First-principles data

Formula & Symmetry & Method & Bulk modulus [GPa] \\
\hline
monoclinic KSbBr$_{4}$ & C2/m & r2SCAN+D3(BJ) & 14 \\
CuGaSnSe4 & Imma & PET-OMat-S (machine-learned potential) & 59 \\